Relaxed structures from a DFT study of a Ga vacancy near the interface of pseudomorphic Al0.5Ga0.5N on GaN(0001)

They can include metastable forms and reference structures, such as a clean host or a free molecule. Learned potentials proposed many of the starting structures, and made any amorphous part.

A periodic cell (Al40Ga119N160, charge +4, net moment 1 μB), relaxed in HSE06:
319
Lattice="12.7344 0 0 0 11.0283 0 0 0 25.6158" pbc="T T T"
N 0.011 1.829 0.736
N 3.19 1.825 0.689
N 6.374 1.826 0.696
N 9.551 1.824 0.679
N 1.6 4.582 0.687
N 4.793 4.578 0.71
N 7.955 4.576 0.665
N 11.151 4.585 0.735
N 0.006 7.339 0.687
N 3.195 7.339 0.73
N 6.371 7.338 0.689
N 9.557 7.34 0.737
N 1.603 10.099 0.731
N 4.78 10.097 0.691
N 7.966 10.102 0.725
N 11.148 10.096 0.691
Ga 1.601 0.908 1.377
Ga 4.779 0.906 1.359
Ga 7.97 0.912 1.367
Ga 11.143 0.904 1.358
Ga 0.013 3.67 1.376
Ga 3.188 3.665 1.358
Ga 6.38 3.663 1.367
Ga 9.549 3.662 1.352
Ga 1.592 6.42 1.36
Ga 4.789 6.42 1.369
Ga 7.959 6.413 1.356
Ga 11.156 6.427 1.375
Ga 0.001 9.175 1.359
Ga 3.192 9.179 1.375
Ga 6.371 9.174 1.363
Ga 9.563 9.183 1.372
N 1.597 0.913 3.315
N 4.779 0.912 3.301
N 7.959 0.915 3.307
N 11.14 0.913 3.304
N 0.004 3.671 3.315
N 3.187 3.668 3.303
N 6.371 3.666 3.306
N 9.548 3.668 3.299
N 1.593 6.425 3.305
N 4.78 6.422 3.31
N 7.958 6.42 3.302
N 11.145 6.428 3.315
N 0 9.183 3.305
N 3.188 9.183 3.314
N 6.368 9.181 3.306
N 9.552 9.184 3.313
Ga -0.001 1.831 3.948
Ga 11.141 4.588 3.948
Ga 3.186 7.343 3.949
Ga 9.549 7.344 3.948
Ga 1.592 10.101 3.949
Ga 7.96 10.104 3.949
Ga 11.144 10.103 3.949
Ga 3.188 1.833 3.953
Ga 6.368 1.831 3.953
Ga 9.551 1.833 3.951
Ga 1.595 4.589 3.952
Ga 4.778 4.586 3.951
Ga 7.961 4.587 3.953
Ga 0.002 7.346 3.951
Ga 6.37 7.343 3.952
Ga 4.778 10.103 3.951
N 3.183 1.836 5.906
N 6.364 1.837 5.906
N 9.545 1.837 5.905
N 12.73 1.835 5.9
N 1.591 4.591 5.904
N 4.775 4.591 5.905
N 7.954 4.591 5.907
N 11.136 4.591 5.902
N 3.183 7.348 5.902
N 6.365 7.348 5.905
N 9.544 7.349 5.902
N 12.731 7.35 5.902
N 1.588 10.106 5.901
N 4.773 10.109 5.903
N 7.955 10.109 5.902
N 11.139 10.107 5.901
Ga 1.586 0.916 6.529
Ga 4.774 0.917 6.537
Ga 7.954 0.918 6.538
Ga 11.138 0.916 6.53
Ga 3.182 3.675 6.536
Ga 6.364 3.674 6.541
Ga 9.546 3.675 6.537
Ga 12.729 3.673 6.529
Ga 1.588 6.432 6.53
Ga 4.772 6.429 6.536
Ga 7.956 6.429 6.538
Ga 11.138 6.431 6.531
Ga 3.179 9.188 6.53
Ga 6.364 9.188 6.53
Ga 9.547 9.188 6.531
Ga 12.729 9.188 6.531
N 1.581 0.921 8.491
N 4.771 0.922 8.503
N 7.947 0.923 8.505
N 11.133 0.92 8.49
N 3.179 3.681 8.501
N 6.36 3.678 8.513
N 9.538 3.68 8.502
N 12.724 3.677 8.491
N 1.582 6.436 8.488
N 4.768 6.431 8.504
N 7.952 6.431 8.504
N 11.133 6.436 8.493
N 3.175 9.193 8.491
N 6.36 9.191 8.491
N 9.542 9.193 8.493
N 12.724 9.193 8.49
Ga 3.171 1.839 9.107
Ga 6.358 1.841 9.129
Ga 9.546 1.84 9.112
Ga 12.722 1.839 9.112
Ga 1.579 4.601 9.105
Ga 4.768 4.596 9.126
Ga 7.951 4.597 9.129
Ga 11.134 4.6 9.113
Ga 3.17 7.355 9.109
Ga 6.361 7.358 9.112
Ga 9.545 7.357 9.115
Ga 12.726 7.357 9.11
Ga 1.58 10.11 9.111
Ga 4.768 10.107 9.11
Ga 7.95 10.108 9.114
Ga 11.134 10.113 9.114
N 3.166 1.842 11.075
N 6.352 1.85 11.128
N 9.543 1.845 11.081
N 12.714 1.843 11.083
N 1.576 4.605 11.072
N 4.767 4.598 11.125
N 7.943 4.599 11.126
N 11.127 4.604 11.084
N 3.165 7.357 11.079
N 6.36 7.367 11.082
N 9.539 7.363 11.087
N 12.723 7.361 11.077
N 1.574 10.113 11.079
N 4.766 10.11 11.079
N 7.945 10.113 11.085
N 11.13 10.118 11.083
Ga 1.57 0.921 11.685
Ga 4.743 0.913 11.687
Ga 7.963 0.918 11.686
Ga 11.128 0.923 11.709
Ga 3.149 3.675 11.682
Ga 6.356 3.684 11.713
Ga 9.552 3.673 11.701
Ga 12.721 3.683 11.685
Ga 1.572 6.44 11.697
Ga 11.134 6.444 11.692
Ga 4.762 6.462 11.679
Ga 7.949 6.457 11.699
Ga 3.165 9.197 11.685
Ga 6.356 9.202 11.707
Ga 9.541 9.202 11.699
Ga 12.717 9.195 11.702
N 1.595 0.943 13.653
N 4.707 0.893 13.674
N 7.988 0.936 13.661
N 11.089 0.914 13.697
N 0.011 3.701 13.655
N 3.112 3.663 13.667
N 9.526 3.661 13.689
N 1.544 6.426 13.681
N 7.924 6.449 13.684
N 4.788 6.49 13.652
N 11.158 6.465 13.663
N 3.189 9.217 13.655
N 6.331 9.192 13.698
N 9.562 9.229 13.677
N 12.684 9.184 13.684
N 6.379 3.704 13.867
Ga 6.345 1.743 14.194
Al 3.145 1.841 14.228
Al 1.555 4.609 14.236
Ga 4.665 4.662 14.187
Al 8.024 4.653 14.204
Al 6.357 7.374 14.246
Al 12.719 7.368 14.244
Al 4.747 10.098 14.24
Al 9.536 1.844 14.265
Ga 12.715 1.849 14.251
Ga 11.146 4.614 14.254
Ga 3.152 7.376 14.252
Ga 9.554 7.383 14.263
Ga 1.569 10.12 14.252
Ga 7.953 10.123 14.286
Al 11.13 10.122 14.252
N 3.12 1.834 16.136
Al 6.342 3.694 16.052
N 1.541 4.588 16.146
N 7.944 4.609 16.148
N 4.726 10.092 16.148
N 9.474 1.834 16.2
N 0.003 1.866 16.226
N 6.351 1.855 16.222
N 4.762 4.636 16.211
N 11.16 4.632 16.23
N 12.691 7.349 16.153
N 3.198 7.375 16.228
N 6.327 7.35 16.163
N 9.565 7.402 16.243
N 1.604 10.135 16.227
N 11.094 10.107 16.162
N 7.961 10.19 16.298
Ga 4.726 0.921 16.73
Ga 3.144 3.675 16.739
Al 1.566 0.925 16.764
Ga 11.12 0.921 16.775
Al 7.9 0.992 16.818
Ga 9.55 3.691 16.765
Al 12.724 3.686 16.762
Ga 1.564 6.439 16.768
Al 4.767 6.454 16.752
Ga 7.945 6.459 16.763
Al 11.139 6.46 16.772
Al 3.164 9.199 16.765
Ga 6.34 9.206 16.785
Al 9.539 9.231 16.789
Ga 12.711 9.197 16.781
N 4.491 0.757 18.665
N 1.591 0.938 18.674
N 11.096 0.905 18.747
N 0.03 3.689 18.669
N 3.119 3.652 18.729
N 9.568 3.673 18.748
N 1.549 6.409 18.746
N 7.936 6.435 18.743
N 4.814 6.453 18.67
N 11.171 6.476 18.682
N 3.193 9.197 18.675
N 9.558 9.268 18.697
N 6.331 9.169 18.768
N 12.689 9.18 18.753
N 7.871 1.08 18.882
Al 3.099 1.846 19.321
Ga 12.729 1.844 19.318
Al 1.533 4.6 19.316
Ga 11.223 4.637 19.326
Al 6.369 7.345 19.335
Ga 3.139 7.38 19.316
Ga 9.598 7.425 19.326
Al 12.729 7.367 19.322
Al 4.749 10.029 19.325
Ga 1.578 10.116 19.319
Al 11.142 10.12 19.334
Al 9.649 1.891 19.372
Ga 4.457 4.769 19.404
Al 8.309 4.788 19.432
Ga 7.937 10.079 19.389
N 7.028 1.99 19.536
N 6.88 1.929 20.789
N 3.136 1.814 21.205
N 9.608 1.822 21.233
N 1.577 4.558 21.204
N 4.827 4.583 21.24
N 7.979 4.603 21.207
N 6.343 7.321 21.218
N 12.715 7.323 21.212
N 4.743 10.041 21.212
N 11.124 10.082 21.223
N 0.045 1.858 21.275
N 11.199 4.615 21.28
N 3.225 7.331 21.271
N 9.603 7.361 21.279
N 1.637 10.116 21.283
N 8.013 10.072 21.312
Al 6.427 3.744 21.787
Al 8.149 0.824 21.86
Al 1.551 0.9 21.876
Ga 11.197 0.889 21.896
Al 0.022 3.672 21.879
Ga 3.155 3.651 21.903
Ga 9.612 3.66 21.912
Ga 1.578 6.408 21.877
Al 4.798 6.449 21.886
Al 11.173 6.433 21.879
Ga 7.973 6.472 21.903
Al 3.158 9.127 21.877
Ga -0.001 9.166 21.878
Ga 6.373 9.159 21.906
Al 9.601 9.163 21.892
Ga 4.449 0.705 21.964
N 8.004 0.929 23.71
N 6.42 3.652 23.655
N 1.642 0.927 23.752
N 4.749 0.88 23.802
N 11.126 0.885 23.829
N 3.164 3.643 23.819
N 9.535 3.646 23.825
N 0.05 3.685 23.758
N 1.569 6.399 23.816
N 4.826 6.428 23.752
N 7.935 6.399 23.823
N 11.189 6.444 23.759
N 3.232 9.191 23.751
N 6.343 9.151 23.83
N 9.6 9.196 23.767
N 12.714 9.159 23.82
Ga 0.017 1.835 24.424
Al 3.167 1.835 24.439
Ga 6.399 1.825 24.386
Al 9.568 1.824 24.418
Al 1.592 4.587 24.425
Ga 4.8 4.575 24.397
Al 7.97 4.574 24.4
Ga 11.171 4.596 24.423
Al 0.007 7.34 24.42
Ga 3.195 7.331 24.417
Al 6.374 7.328 24.43
Ga 9.576 7.341 24.426
Ga 1.604 10.096 24.416
Al 4.782 10.06 24.441
Ga 7.98 10.091 24.414
Al 11.155 10.091 24.427

A periodic cell (Al40Ga119N160, charge +4, net moment 1 μB), relaxed in HSE06:
319
Lattice="12.7344 0 0 0 11.0283 0 0 0 25.6158" pbc="T T T"
N 3.17 1.824 0.684
N 6.355 1.827 0.7
N 9.532 1.825 0.689
N 12.719 1.829 0.736
N 1.574 4.583 0.691
N 4.769 4.579 0.713
N 7.932 4.575 0.663
N 11.126 4.585 0.732
N 3.172 7.34 0.737
N 6.351 7.338 0.691
N 9.534 7.339 0.731
N 12.716 7.34 0.687
N 1.578 10.099 0.736
N 4.76 10.1 0.685
N 7.946 10.1 0.738
N 11.123 10.097 0.687
Ga 1.582 0.91 1.373
Ga 4.756 0.906 1.357
Ga 7.947 0.913 1.371
Ga 11.123 0.902 1.364
Ga 3.164 3.663 1.355
Ga 6.357 3.664 1.368
Ga 9.526 3.666 1.357
Ga 12.723 3.67 1.376
Ga 1.57 6.42 1.362
Ga 4.767 6.421 1.37
Ga 7.937 6.413 1.356
Ga 11.134 6.426 1.373
Ga 3.174 9.182 1.373
Ga 6.344 9.174 1.365
Ga 9.545 9.179 1.377
Ga 12.714 9.175 1.36
N 1.585 0.915 3.313
N 4.766 0.913 3.301
N 7.947 0.915 3.31
N 11.128 0.911 3.307
N 3.174 3.669 3.301
N 6.358 3.667 3.307
N 9.535 3.669 3.302
N 12.725 3.671 3.315
N 1.58 6.426 3.307
N 4.768 6.423 3.311
N 7.946 6.42 3.302
N 11.133 6.427 3.313
N 3.177 9.184 3.314
N 6.354 9.181 3.308
N 9.541 9.183 3.315
N 12.721 9.183 3.305
Ga 12.724 1.831 3.948
Ga 11.13 4.588 3.949
Ga 3.174 7.344 3.949
Ga 9.538 7.343 3.949
Ga 1.581 10.102 3.947
Ga 7.948 10.103 3.949
Ga 3.176 1.833 3.952
Ga 6.356 1.831 3.953
Ga 9.54 1.833 3.953
Ga 1.584 4.589 3.951
Ga 4.765 4.586 3.951
Ga 7.948 4.587 3.954
Ga 6.358 7.343 3.952
Ga 12.725 7.347 3.951
Ga 4.766 10.104 3.953
Ga 11.134 10.102 3.953
N 3.181 1.837 5.905
N 6.361 1.838 5.907
N 9.543 1.837 5.906
N 12.729 1.835 5.9
N 1.589 4.592 5.904
N 4.772 4.591 5.906
N 7.951 4.591 5.907
N 11.134 4.591 5.902
N 3.18 7.349 5.903
N 6.362 7.348 5.906
N 9.542 7.348 5.902
N 12.729 7.35 5.902
N 1.587 10.106 5.899
N 4.771 10.11 5.905
N 7.952 10.109 5.902
N 11.137 10.106 5.903
Ga 1.586 0.916 6.53
Ga 4.771 0.918 6.538
Ga 7.952 0.917 6.537
Ga 11.138 0.917 6.53
Ga 3.18 3.675 6.537
Ga 6.361 3.674 6.542
Ga 9.544 3.675 6.536
Ga 12.729 3.673 6.529
Ga 1.587 6.432 6.531
Ga 4.769 6.429 6.537
Ga 7.953 6.429 6.537
Ga 11.137 6.431 6.529
Ga 3.178 9.188 6.531
Ga 6.362 9.188 6.531
Ga 9.545 9.188 6.53
Ga 12.73 9.188 6.531
N 1.592 0.92 8.492
N 4.778 0.923 8.503
N 7.954 0.923 8.505
N 11.143 0.922 8.489
N 0 3.677 8.491
N 3.186 3.68 8.502
N 6.365 3.678 8.513
N 9.546 3.681 8.501
N 1.591 6.436 8.49
N 4.773 6.431 8.506
N 7.957 6.431 8.502
N 11.143 6.436 8.49
N 0.001 9.193 8.49
N 3.182 9.193 8.493
N 6.365 9.192 8.491
N 9.549 9.192 8.492
Ga 0 1.84 9.112
Ga 3.18 1.839 9.111
Ga 6.365 1.841 9.128
Ga 9.556 1.839 9.108
Ga 1.59 4.601 9.109
Ga 4.774 4.596 9.129
Ga 7.957 4.597 9.125
Ga 11.145 4.599 9.108
Ga 0.001 7.357 9.11
Ga 3.178 7.357 9.114
Ga 6.367 7.358 9.111
Ga 9.553 7.355 9.11
Ga 1.59 10.111 9.116
Ga 4.775 10.109 9.11
Ga 7.957 10.107 9.112
Ga 11.145 10.112 9.107
N 0.006 1.843 11.082
N 3.186 1.844 11.08
N 6.368 1.85 11.128
N 9.563 1.843 11.076
N 1.596 4.606 11.077
N 4.781 4.598 11.129
N 7.956 4.6 11.121
N 11.148 4.603 11.077
N 0.007 7.361 11.076
N 3.181 7.363 11.086
N 6.371 7.366 11.081
N 9.556 7.357 11.079
N 1.595 10.115 11.088
N 4.779 10.115 11.079
N 7.96 10.108 11.084
N 11.152 10.116 11.073
Ga 1.595 0.924 11.697
Ga 4.761 0.914 11.693
Ga 7.982 0.916 11.677
Ga 11.154 0.92 11.695
Ga 0.006 3.683 11.686
Ga 3.167 3.673 11.694
Ga 6.372 3.685 11.712
Ga 9.57 3.677 11.687
Ga 1.591 6.442 11.702
Ga 11.153 6.443 11.687
Ga 4.776 6.461 11.684
Ga 7.963 6.458 11.693
Ga 0.003 9.195 11.701
Ga 3.187 9.202 11.699
Ga 6.365 9.201 11.705
Ga 9.564 9.197 11.683
N 1.636 0.948 13.671
N 4.738 0.9 13.684
N 8.02 0.929 13.651
N 11.131 0.909 13.676
N 0.039 3.701 13.655
N 3.137 3.659 13.685
N 9.55 3.667 13.668
N 1.571 6.429 13.687
N 4.805 6.488 13.659
N 7.941 6.452 13.677
N 11.185 6.462 13.657
N 3.223 9.228 13.676
N 6.336 9.192 13.696
N 9.6 9.218 13.652
N 12.716 9.184 13.683
N 6.403 3.704 13.865
Ga 6.381 1.744 14.189
Al 9.581 1.846 14.225
Al 1.579 4.612 14.243
Ga 11.171 4.612 14.248
Ga 4.689 4.661 14.197
Al 8.049 4.655 14.193
Al 0.008 7.367 14.244
Al 6.374 7.375 14.246
Ga 7.982 10.096 14.245
Al 11.159 10.12 14.241
Ga 0.013 1.849 14.252
Al 3.187 1.841 14.259
Ga 3.176 7.384 14.264
Ga 9.579 7.376 14.251
Ga 1.595 10.122 14.262
Al 4.775 10.119 14.271
N 9.546 1.838 16.132
Al 6.381 3.694 16.052
N 7.975 4.613 16.134
N 3.188 1.832 16.193
N 0.049 1.867 16.227
N 6.428 1.854 16.221
N 1.568 4.596 16.154
N 4.794 4.633 16.225
N 11.185 4.624 16.223
N 12.712 7.349 16.154
N 3.225 7.397 16.243
N 6.342 7.351 16.163
N 9.593 7.382 16.227
N 1.631 10.14 16.236
N 8 10.127 16.217
N 11.123 10.104 16.152
N 4.763 10.15 16.211
Al 7.999 0.928 16.71
Ga 9.571 3.676 16.745
Al 1.605 0.927 16.775
Ga 11.159 0.922 16.767
Ga 4.819 0.979 16.809
Al 0.013 3.687 16.762
Ga 3.167 3.689 16.76
Al 11.162 6.448 16.767
Ga 1.588 6.452 16.775
Al 4.786 6.458 16.761
Ga 7.965 6.458 16.754
Ga 0.002 9.198 16.782
Al 3.196 9.226 16.788
Ga 6.373 9.206 16.785
Al 9.574 9.206 16.764
N 8.22 0.814 18.596
N 1.634 0.942 18.68
N 11.135 0.906 18.745
N 0.033 3.691 18.669
N 3.103 3.673 18.745
N 9.546 3.656 18.73
N 7.932 6.433 18.737
N 4.809 6.467 18.676
N 11.183 6.454 18.677
N 9.599 9.215 18.674
N 3.238 9.267 18.696
N 1.564 6.436 18.752
N 6.336 9.177 18.768
N 12.709 9.182 18.754
N 4.844 1.025 18.953
Ga 0.01 1.845 19.318
Al 9.613 1.853 19.325
Al 1.52 4.624 19.323
Ga 11.208 4.615 19.319
Ga 3.151 7.424 19.328
Al 6.364 7.352 19.336
Ga 9.606 7.396 19.314
Al 12.728 7.368 19.323
Ga 1.587 10.125 19.338
Ga 7.974 10.062 19.325
Al 11.151 10.114 19.318
Al 3.069 1.888 19.373
Ga 4.439 4.791 19.424
Al 8.3 4.783 19.418
Al 4.792 10.073 19.392
N 5.697 1.96 19.549
N 5.878 1.946 20.799
N 3.054 1.824 21.233
N 9.513 1.813 21.204
N 7.897 4.545 21.173
N 1.525 4.575 21.209
N 6.317 7.321 21.218
N 12.679 7.322 21.212
N 11.089 10.078 21.213
N 0.006 1.857 21.278
N 4.745 4.643 21.271
N 11.145 4.597 21.275
N 9.566 7.331 21.27
N 3.188 7.363 21.279
N 4.715 10.034 21.25
N 1.602 10.121 21.294
N 7.987 10.072 21.279
Al 6.314 3.751 21.786
Ga 4.575 0.812 21.883
Al 1.532 0.902 21.894
Ga 11.175 0.887 21.88
Ga 9.548 3.647 21.901
Ga 3.095 3.661 21.913
Al 12.716 3.672 21.88
Ga 1.552 6.424 21.88
Ga 7.926 6.447 21.893
Al 11.143 6.418 21.875
Al 4.751 6.478 21.898
Al 9.581 9.13 21.876
Al 3.14 9.163 21.895
Ga 6.34 9.159 21.907
Ga 12.71 9.165 21.878
Al 8.268 0.714 21.964
N 7.977 0.921 23.742
N 6.378 3.651 23.654
N 1.601 0.926 23.767
N 4.722 0.886 23.787
N 11.085 0.887 23.815
N 3.126 3.647 23.828
N 9.497 3.642 23.817
N 0.014 3.686 23.758
N 1.54 6.403 23.82
N 4.794 6.439 23.763
N 7.903 6.389 23.814
N 11.16 6.439 23.754
N 3.197 9.195 23.768
N 6.319 9.151 23.832
N 9.567 9.192 23.753
N 12.68 9.158 23.82
Al 3.147 1.824 24.425
Ga 6.343 1.825 24.389
Al 9.546 1.834 24.437
Ga 12.722 1.836 24.425
Al 1.56 4.589 24.428
Ga 4.76 4.582 24.399
Al 7.93 4.567 24.398
Ga 11.137 4.594 24.419
Ga 3.164 7.341 24.425
Al 6.343 7.328 24.432
Ga 9.546 7.331 24.419
Al 12.712 7.34 24.42
Ga 1.573 10.097 24.422
Al 4.749 10.081 24.424
Ga 7.947 10.065 24.438
Al 11.124 10.089 24.422

A periodic cell (Al40Ga119N160, charge +3), relaxed in HSE06:
319
Lattice="12.7344 0 0 0 11.0283 0 0 0 25.6158" pbc="T T T"
N 0.011 1.829 0.734
N 3.191 1.823 0.679
N 6.373 1.826 0.691
N 9.551 1.824 0.677
N 1.6 4.581 0.684
N 4.793 4.577 0.705
N 7.955 4.576 0.663
N 11.151 4.585 0.734
N 0.005 7.339 0.685
N 3.195 7.338 0.726
N 6.371 7.338 0.685
N 9.557 7.34 0.735
N 1.602 10.098 0.727
N 4.779 10.098 0.681
N 7.966 10.102 0.721
N 11.147 10.095 0.69
Ga 4.778 0.905 1.348
Ga 3.188 3.663 1.348
Ga 9.549 3.662 1.347
Ga 7.958 6.413 1.35
Ga 1.603 0.908 1.367
Ga 7.968 0.912 1.359
Ga 11.143 0.904 1.352
Ga 0.013 3.669 1.37
Ga 6.379 3.662 1.359
Ga 1.592 6.419 1.353
Ga 4.788 6.419 1.361
Ga 11.155 6.427 1.37
Ga 0.002 9.175 1.353
Ga 3.193 9.179 1.365
Ga 6.369 9.175 1.352
Ga 9.562 9.183 1.366
N 1.597 0.913 3.31
N 4.778 0.912 3.295
N 7.959 0.914 3.303
N 11.14 0.912 3.301
N 0.004 3.671 3.312
N 3.187 3.668 3.297
N 6.371 3.666 3.301
N 9.548 3.668 3.297
N 1.593 6.425 3.302
N 4.78 6.422 3.305
N 7.957 6.42 3.299
N 11.145 6.427 3.313
N 0 9.182 3.301
N 3.189 9.183 3.308
N 6.367 9.181 3.3
N 9.551 9.184 3.31
Ga 0 1.83 3.943
Ga 3.188 1.832 3.947
Ga 6.368 1.831 3.947
Ga 9.551 1.833 3.946
Ga 1.596 4.588 3.947
Ga 4.778 4.585 3.945
Ga 7.96 4.587 3.948
Ga 11.141 4.587 3.944
Ga 0.002 7.346 3.947
Ga 3.186 7.342 3.943
Ga 6.369 7.343 3.946
Ga 9.549 7.344 3.944
Ga 1.592 10.101 3.943
Ga 4.778 10.103 3.945
Ga 7.959 10.103 3.944
Ga 11.144 10.103 3.945
N 3.183 1.836 5.901
N 6.364 1.837 5.901
N 9.545 1.837 5.901
N 12.73 1.834 5.896
N 1.591 4.591 5.9
N 4.775 4.59 5.9
N 7.954 4.591 5.903
N 11.136 4.591 5.899
N 3.183 7.348 5.897
N 6.365 7.348 5.901
N 9.544 7.348 5.899
N 12.731 7.349 5.899
N 1.588 10.105 5.896
N 4.773 10.109 5.898
N 7.955 10.109 5.898
N 11.138 10.107 5.898
Ga 1.587 0.916 6.527
Ga 4.774 0.917 6.535
Ga 7.953 0.917 6.536
Ga 11.138 0.916 6.529
Ga 3.182 3.675 6.534
Ga 6.364 3.673 6.539
Ga 9.545 3.674 6.536
Ga 12.729 3.673 6.528
Ga 1.588 6.431 6.528
Ga 4.772 6.429 6.534
Ga 7.955 6.429 6.537
Ga 11.138 6.431 6.53
Ga 3.179 9.188 6.527
Ga 6.364 9.188 6.528
Ga 9.546 9.188 6.53
Ga 12.73 9.188 6.53
N 1.581 0.921 8.488
N 4.771 0.922 8.497
N 7.947 0.923 8.501
N 11.132 0.92 8.488
N 3.179 3.681 8.496
N 6.359 3.678 8.508
N 9.538 3.68 8.5
N 12.724 3.677 8.489
N 1.582 6.436 8.486
N 4.768 6.431 8.501
N 7.951 6.43 8.501
N 11.133 6.436 8.491
N 3.175 9.192 8.488
N 6.36 9.191 8.487
N 9.542 9.193 8.491
N 12.724 9.193 8.488
Ga 3.172 1.838 9.108
Ga 6.357 1.842 9.131
Ga 9.545 1.84 9.115
Ga 12.722 1.839 9.115
Ga 1.581 4.6 9.108
Ga 4.768 4.595 9.13
Ga 7.949 4.596 9.132
Ga 11.134 4.599 9.115
Ga 3.171 7.355 9.111
Ga 6.361 7.358 9.114
Ga 9.544 7.357 9.117
Ga 12.726 7.357 9.112
Ga 1.581 10.11 9.113
Ga 4.768 10.108 9.111
Ga 7.949 10.109 9.116
Ga 11.134 10.113 9.117
N 3.167 1.842 11.07
N 9.542 1.844 11.08
N 12.715 1.842 11.082
N 6.352 1.85 11.121
N 1.577 4.605 11.07
N 4.768 4.597 11.121
N 7.942 4.599 11.123
N 11.127 4.604 11.083
N 3.165 7.358 11.077
N 6.359 7.367 11.081
N 9.538 7.363 11.087
N 12.723 7.361 11.076
N 1.574 10.113 11.078
N 4.766 10.111 11.074
N 7.944 10.114 11.084
N 11.13 10.118 11.083
Ga 1.573 0.922 11.693
Ga 4.744 0.913 11.694
Ga 7.96 0.919 11.693
Ga 11.128 0.923 11.715
Ga 3.151 3.673 11.69
Ga 6.355 3.682 11.73
Ga 9.55 3.674 11.706
Ga 12.722 3.682 11.691
Ga 1.574 6.44 11.703
Ga 11.133 6.445 11.697
Ga 4.762 6.46 11.684
Ga 7.947 6.456 11.704
Ga 3.167 9.198 11.693
Ga 6.355 9.203 11.714
Ga 9.539 9.203 11.705
Ga 12.718 9.196 11.708
N 1.598 0.944 13.654
N 4.707 0.892 13.666
N 7.985 0.937 13.661
N 11.089 0.915 13.698
N 0.011 3.701 13.655
N 3.114 3.662 13.668
N 9.524 3.662 13.69
N 1.544 6.426 13.681
N 7.923 6.449 13.686
N 4.788 6.489 13.652
N 11.157 6.466 13.664
N 3.191 9.219 13.655
N 6.33 9.194 13.698
N 9.561 9.23 13.678
N 12.685 9.185 13.685
N 6.378 3.703 13.845
Ga 6.337 1.739 14.222
Al 3.154 1.837 14.25
Al 1.558 4.607 14.244
Al 8.017 4.649 14.211
Ga 4.669 4.658 14.197
Al 9.532 1.843 14.273
Ga 12.719 1.848 14.261
Ga 11.146 4.614 14.26
Ga 3.154 7.379 14.262
Al 6.355 7.377 14.254
Ga 9.552 7.384 14.27
Al 12.72 7.368 14.251
Ga 1.573 10.122 14.265
Al 4.747 10.106 14.261
Ga 7.95 10.126 14.297
Al 11.13 10.123 14.26
N 3.124 1.832 16.142
Al 6.339 3.685 16.085
N 1.54 4.587 16.148
N 9.474 1.834 16.203
N 0.003 1.865 16.229
N 6.35 1.854 16.217
N 4.763 4.635 16.212
N 7.941 4.608 16.152
N 11.159 4.634 16.232
N 12.69 7.349 16.157
N 3.198 7.374 16.231
N 6.326 7.35 16.165
N 9.563 7.404 16.247
N 1.604 10.135 16.232
N 4.726 10.093 16.152
N 11.093 10.106 16.166
N 7.96 10.194 16.302
Al 1.576 0.928 16.785
Ga 11.121 0.922 16.784
Al 7.89 1 16.833
Ga 3.143 3.662 16.753
Ga 9.55 3.69 16.771
Al 12.725 3.685 16.769
Ga 1.566 6.436 16.779
Al 4.766 6.453 16.76
Ga 7.941 6.461 16.771
Al 11.138 6.462 16.779
Al 3.172 9.204 16.784
Ga 6.329 9.213 16.799
Al 9.535 9.235 16.798
Ga 12.714 9.199 16.791
Ga 4.72 0.916 16.867
N 4.6 0.818 18.735
N 1.576 0.943 18.685
N 3.11 3.643 18.733
N 0.023 3.689 18.673
N 4.815 6.439 18.674
N 7.931 6.432 18.748
N 11.168 6.479 18.686
N 3.19 9.174 18.686
N 9.551 9.272 18.704
N 11.093 0.905 18.752
N 9.571 3.677 18.752
N 1.544 6.399 18.753
N 6.322 9.169 18.772
N 12.687 9.179 18.759
N 7.883 1.096 18.893
Ga 0.003 1.841 19.321
Al 3.179 1.783 19.289
Al 1.537 4.586 19.316
Ga 11.222 4.64 19.328
Ga 3.141 7.377 19.318
Al 6.358 7.354 19.335
Ga 9.59 7.428 19.328
Al 12.731 7.367 19.324
Ga 1.592 10.121 19.311
Al 4.734 10.126 19.291
Al 11.14 10.121 19.335
Al 9.649 1.892 19.376
Ga 4.454 4.748 19.399
Al 8.297 4.779 19.432
Ga 7.915 10.094 19.384
N 7.067 2.031 19.554
N 6.9 1.953 20.803
N 3.124 1.812 21.206
N 9.615 1.823 21.24
N 1.574 4.556 21.209
N 4.829 4.578 21.241
N 7.984 4.611 21.212
N 6.342 7.318 21.221
N 12.714 7.322 21.216
N 4.736 10.03 21.21
N 11.122 10.083 21.227
N 0.041 1.858 21.283
N 11.2 4.617 21.285
N 3.223 7.322 21.277
N 9.602 7.363 21.282
N 1.634 10.113 21.285
N 8.01 10.074 21.314
Al 6.433 3.737 21.779
Ga 4.459 0.709 21.924
Al 8.146 0.827 21.855
Al 1.556 0.901 21.865
Ga 11.198 0.89 21.895
Ga 3.155 3.638 21.889
Al 0.023 3.67 21.878
Ga 9.612 3.662 21.909
Ga 1.579 6.404 21.872
Al 4.797 6.442 21.88
Al 11.171 6.435 21.877
Ga 7.971 6.475 21.899
Al 3.163 9.127 21.864
Ga 0.002 9.168 21.871
Ga 6.36 9.163 21.891
Al 9.597 9.166 21.887
N 8.005 0.929 23.71
N 6.422 3.652 23.654
N 3.229 9.188 23.749
N 1.639 0.925 23.751
N 4.752 0.88 23.783
N 11.126 0.884 23.832
N 3.164 3.643 23.814
N 9.536 3.647 23.827
N 0.048 3.685 23.76
N 1.567 6.398 23.817
N 4.826 6.426 23.751
N 7.935 6.399 23.824
N 11.188 6.443 23.76
N 6.342 9.15 23.825
N 9.6 9.196 23.766
N 12.712 9.157 23.82
Ga 0.018 1.833 24.417
Al 3.171 1.831 24.422
Ga 6.394 1.823 24.374
Al 9.567 1.824 24.413
Al 1.594 4.585 24.417
Ga 4.8 4.572 24.386
Al 7.968 4.574 24.395
Ga 11.171 4.596 24.418
Al 0.007 7.339 24.414
Ga 3.195 7.331 24.407
Al 6.373 7.33 24.422
Ga 9.575 7.342 24.42
Ga 1.604 10.095 24.405
Al 4.781 10.064 24.423
Ga 7.977 10.09 24.404
Al 11.155 10.091 24.422
